Computed values

[DFT (r2SCAN)] TaRu3 in Pm-3m: computed band gap = 0.00 eV
[G₀W₀@r²SCAN (with r²SCAN's spin-orbit coupling added)] Ga5Sb3Te3 in Pmm2: computed least direct gap by G0W0 with spin-orbit coupling = 0.95 eV, computed excess of the least direct gap over the band gap by G0W0 with spin-orbit coupling = 0.10 eV